Computed values

[HSE06+D3(BJ)] CuC2NH2Br in P-1, +2.4% biaxial strain in the (010) plane, other dimensions held: softest optical mode frequency at q = 0 (negative if unstable) = 43.18 cm-1
[LDA (VWN)] PtVS2Se2 in P3m1: average DOS within approximately ±0.2 eV of the Fermi level = 0.403 states/eV per atom, spin polarization near the Fermi level = 64.82 %, largest single-site spin moment (m_max) = 1.077 Bohr magnetons